Compound	Space group	System	Functional	Result
pseudowollastonite-type strontium metagermanate	-	fluorine in an interstitial position	r2SCAN, against HSE06's band edges	defect's donor level, below the conduction-band bottom 3.75 eV; defect's acceptor level, above the valence-band top 1.53 eV; defect's deepest level, from the nearer band edge 1.53 eV
(021)-oriented Ga2GeI8 surface	C2/m	-	r2SCAN+rVV10	surface energy 0.16 J/m2
Y2Pt3Cu	R-3m	-	r²SCAN	bulk modulus 158 GPa
Co7GeB16O32	C2	-	r2SCAN+U	largest atomic moment 2.64 μB; magnetisation 0.08 T; lead of parallel spins over the best other order -4 meV per magnetic atom